ZnCu₂SiSeS₃ (space group Cm, No. 8) was studied in r²SCAN with spin–orbit coupling, where its undoped conductivity over relaxation time (900 K) equals 0.0011 ×10¹⁸ per Ω m s.

Within r²SCAN with spin–orbit coupling, Y4SnTe4 (space group C2/m) (remark: The undoped crystal's own electrons and holes change the coefficient by 10 μV/K or more up to 10²⁰ per cm³ at 300 K, up to 10²⁰ at 600 K and up to 10²⁰ at 900 K, and the second set's often at heavier doping and lower temperature too. Those values, of which some even have their sign reversed, hang on the overlap, and on giving electrons and holes the same relaxation time. r2SCAN can close a real gap. HSE06 gives these bands no gap) is found to have a undoped conductivity over relaxation time (best conducting, 300 K) of 29 ×10¹⁸ per Ω m s, a undoped conductivity over relaxation time (best conducting, 600 K) of 33 ×10¹⁸ per Ω m s, a undoped conductivity over relaxation time (best conducting, 900 K) of 38 ×10¹⁸ per Ω m s, a undoped conductivity over relaxation time (second, 300 K) of 16 ×10¹⁸ per Ω m s, a undoped conductivity over relaxation time (second, 600 K) of 18 ×10¹⁸ per Ω m s and a undoped conductivity over relaxation time (second, 900 K) of 22 ×10¹⁸ per Ω m s.

BaAg2TiSe3S (space group P1) was studied in r²SCAN with spin–orbit coupling (remark: The undoped crystal's own electrons and holes change the coefficient by 10 μV/K or more up to 10¹⁸ per cm³ at 900 K, and the second set's often at heavier doping and lower temperature too. Those values hang on the gap, and on giving electrons and holes the same relaxation time. r2SCAN usually makes a gap too narrow. HSE06 gives these bands a gap of 1.33 eV), where its undoped conductivity over relaxation time (600 K) equals 0.0050 ×10¹⁸ per Ω m s and its undoped conductivity over relaxation time (900 K) equals 0.097 ×10¹⁸ per Ω m s.

Within HSE06 with spin–orbit coupling, CoAuSe2 (space group R-3m) is found to have a undoped conductivity over relaxation time (300 K) of 0.0023 ×10¹⁸ per Ω m s, a undoped conductivity over relaxation time (600 K) of 0.20 ×10¹⁸ per Ω m s and a undoped conductivity over relaxation time (900 K) of 1.2 ×10¹⁸ per Ω m s.

Ir₄Si₅ (space group P2₁/m, No. 11) was studied in r²SCAN with spin–orbit coupling (remark: The undoped crystal's own electrons and holes change the coefficient by 10 μV/K or more up to 10²¹ per cm³ at 300 K, up to 10²¹ at 600 K and up to 10²¹ at 900 K, and the second set's often at heavier doping and lower temperature too. Those values, of which some even have their sign reversed, hang on the overlap, and on giving electrons and holes the same relaxation time. HSE06 gives these bands no gap), where its undoped conductivity over relaxation time (third, 300 K) equals 86 ×10¹⁸ per Ω m s, its undoped conductivity over relaxation time (third, 600 K) equals 84 ×10¹⁸ per Ω m s and its undoped conductivity over relaxation time (third, 900 K) equals 82 ×10¹⁸ per Ω m s.

Within r²SCAN with spin–orbit coupling, ZrMgN₂ (space group Pnma, No. 62) is found to have a undoped conductivity over relaxation time (900 K) of 0.00011 ×10¹⁸ per Ω m s.

ZrCuNaS₃ (space group Cmcm, No. 63) was studied in HSE06 with spin–orbit coupling, where its undoped conductivity over relaxation time (a, 900 K) equals 0.0052 ×10¹⁸ per Ω m s, its undoped conductivity over relaxation time (b, 900 K) equals 0.00012 ×10¹⁸ per Ω m s and its undoped conductivity over relaxation time (c, 900 K) equals 0.0011 ×10¹⁸ per Ω m s.

Within HSE06 with spin–orbit coupling, Ag6CrSiO8 (space group I41/amd) is found to have a undoped conductivity over relaxation time (600 K) of 0.0059 ×10¹⁸ per Ω m s and a undoped conductivity over relaxation time (900 K) of 0.094 ×10¹⁸ per Ω m s.